Computed values

Bi8Se3Te (P3m1) was studied in r2SCAN+D3(BJ), where its density equals 8.865 g/cm³, its mean distance to the nearest neighbour equals 3.016 Å, its lattice constant a equals 4.266 Å, its lattice constant c equals 24.20 Å and its mean distance from the Te site to its 6 nearest neighbours equals 3.296 Å. Within SevenNet-l3i5 (machine-learned potential), YCd4PO4 (P4/mmm) is found to have a volume of 16.9 Å³/atom. SnGe4SeTe4 (R3m) (-2.4% biaxial strain in the (0001) plane) was studied in rVV10, where its volume equals 28.8 Å³/atom. In2B4N5As (Cm) was studied in rVV10, where its volume equals 15.0 Å³/atom. Within WC, yttrium indium gallium nitride (YInGa2N4) (Cm) is found to have a calculated smallest direct gap of 0.762 eV. Within CHGNet 0.3.0 (machine-learned potential), strontium barium zirconium oxide (SrBaZr2O6) (P4/mmm) is found to have a lowest optical phonon at the zone centre (negative if imaginary) of -97.39 cm⁻¹. Sc5BN6 (P3m1) was studied in PBEsol, where its density equals 3.422 g/cm³, its mean distance to the nearest neighbour equals 1.959 Å, its lattice constant a equals 3.454 Å and its mean distance from the Sc site to its 4 nearest neighbours equals 2.073 Å. A 2D form of ScAsSe2Te (on the lattice of ScSbSe2Te) was studied in PBE, where its calculated smallest direct gap equals 0.346 eV. zinc-blende GaAs (F-43m) was studied in PBE, where its lattice constant a equals 5.748 Å, its density equals 5.059 g/cm³, its mean distance to the nearest neighbour equals 2.489 Å and its shortest distance from Ga to another atom equals 2.489 Å. As measured, GaAs (F-43m) has a = 5.653 Å (zincblende, 300 K) and a density of 5.32 g/cm³ (zincblende, 300 K). Within PBEsol, RbSn2P3O12 (R-3) (+1.6% uniaxial strain along [0001], other dimensions held) is found to have a calculated band gap of 3.47 eV. Within PBEsol, a sheet of BiSbTe3 is found to have a lattice constant a of 4.286 Å, a lattice constant b of 22.33 Å, a mean distance to the nearest neighbour of 3.023 Å and a height between the outermost atoms of 7.482 Å. chromium iron arsenide (CrFeAs2) (P-3m1) was studied in LDA, where its magnetic moment equals 0.62 μB/atom.